Computed values

| compound | space group | case | functional | calculated band-gap energy [eV] |
|---|---|---|---|---|
| HgMn3Te4 | P1 | +3% uniaxial strain along [010] | HSE06 | 1.86 |